First-principles data

Calculations on platinum (Im-3m, No. 229) with PBEsol (remark: doubtful: it includes the strain energy of another functional's geometry) yield a structural energy difference ΔE relative to the fcc phase of 122.8 meV atom⁻¹. Calculations on elemental silver (Cmcm, No. 63) with r²SCAN (remark: doubtful: it includes the strain energy of another functional's geometry) yield a structural energy difference ΔE relative to the fcc phase of 102.4 meV atom⁻¹. Calculations on bcc aluminium with RPBE (remark: doubtful: it includes the strain energy of another functional's geometry) yield a structural energy difference ΔE relative to the fcc phase of 106.3 meV atom⁻¹. With EAM (force field), we obtain for palladium (Im-3m, No. 229) a structural energy difference ΔE relative to the fcc phase of 25.81 meV atom⁻¹.